Calculated properties

At the r²SCAN+rVV10 with HSE06 band edges level, the rhombohedral MoS₂(0001)/AlGaN₂(100) [wurtzite (11-20)] heterojunction shows a VBM of MoS₂ relative to AlGaN₂ of 0.902 eV and a CBM of MoS₂ relative to AlGaN₂ of -2.08 eV.
According to r²SCAN+rVV10 with HSE06 band edges, the La₄Ti₃O₁₂(101̄4)/BeTe(100) heterojunction has a VBM of La₄Ti₃O₁₂ relative to BeTe of -3.67 eV and a CBM of La₄Ti₃O₁₂ relative to BeTe of -1.56 eV.
According to r²SCAN+rVV10 with HSE06 band edges, the K₃Bi(101̄0)/ZnCl₂(100) heterojunction has a VBM of K₃Bi relative to ZnCl₂ of 4.62 eV and a CBM of K₃Bi relative to ZnCl₂ of -0.774 eV.
At the r²SCAN+rVV10 with HSE06 band edges level, the Nd₂O₂Se(011̄1)/LaSF(001) heterojunction (remark: 4f levels left out) shows a VBM of Nd₂O₂Se relative to LaSF of 0.668 eV and a CBM of Nd₂O₂Se relative to LaSF of 1.30 eV.
According to r²SCAN+rVV10 with HSE06 band edges, the Ga₂AsP(100) [zincblende (110)]/RuP₂(010) heterojunction has a VBM of Ga₂AsP relative to RuP₂ of -0.0284 eV and a CBM of Ga₂AsP relative to RuP₂ of 0.685 eV.
At the r²SCAN+rVV10 with HSE06 band edges level, Fm-3m NaCl(100) on Amm2 BaTiO3(100), fit 3 shows a VBM of NaCl relative to BaTiO₃ of -0.315 eV and a CBM of NaCl relative to BaTiO₃ of 2.86 eV.
At the r²SCAN+rVV10 with HSE06 band edges level, the Ag₂O₃(010)/ZrSe₂(0001) heterojunction shows a VBM of Ag₂O₃ relative to ZrSe₂ of -0.670 eV and a CBM of Ag₂O₃ relative to ZrSe₂ of 0.185 eV.
According to r²SCAN+rVV10 with HSE06 band edges, the NaI(110)/SnO₂(110) heterojunction, coincidence cell 2 has a VBM of NaI relative to SnO₂ of 1.83 eV and a CBM of NaI relative to SnO₂ of 3.45 eV.
According to r²SCAN+rVV10 with HSE06 band edges, Pnma LaScO3(100) on Fd-3m Ge(110) has a VBM of LaScO₃ relative to Ge of -3.93 eV and a CBM of LaScO₃ relative to Ge of 1.24 eV.
At the r²SCAN+rVV10 with HSE06 band edges level, the InVO₄(001)/CsF(110) heterojunction shows a VBM of InVO₄ relative to CsF of 0.727 eV and a CBM of InVO₄ relative to CsF of -1.97 eV.
According to r²SCAN+rVV10 with HSE06 band edges, the cubic GeTe(110)/tetragonal BaTiO₃(100) heterojunction has a VBM of GeTe relative to BaTiO₃ of 3.36 eV and a CBM of GeTe relative to BaTiO₃ of 0.357 eV.
According to r²SCAN+rVV10 with HSE06 band edges, the CaCN₂(011̄2)/MgSiN₂(010) heterojunction has a VBM of CaCN₂ relative to MgSiN₂ of 0.748 eV and a CBM of CaCN₂ relative to MgSiN₂ of 0.0137 eV.
At the r²SCAN+rVV10 with HSE06 band edges level, the SrCN₂(011̄2)/CuGaSe₂(101) heterojunction, coincidence cell 3 shows a VBM of SrCN₂ relative to CuGaSe₂ of -0.620 eV and a CBM of SrCN₂ relative to CuGaSe₂ of 2.42 eV.
At the r²SCAN+rVV10 with HSE06 band edges level, the InGaSb₂(100) [zincblende (110)]/AgInS₂(101) heterojunction shows a VBM of InGaSb₂ relative to AgInS₂ of 1.18 eV and a CBM of InGaSb₂ relative to AgInS₂ of -0.165 eV.
According to r²SCAN+rVV10 with HSE06 band edges, the KAs(001)/CuInS₂(110) heterojunction has a VBM of KAs relative to CuInS₂ of 0.651 eV and a CBM of KAs relative to CuInS₂ of 0.809 eV.
At the r²SCAN+rVV10 with HSE06 band edges level, the AlP(110)/Cu₃NbS₄(110) heterojunction shows a VBM of AlP relative to Cu₃NbS₄ of 0.412 eV and a CBM of AlP relative to Cu₃NbS₄ of 0.0991 eV.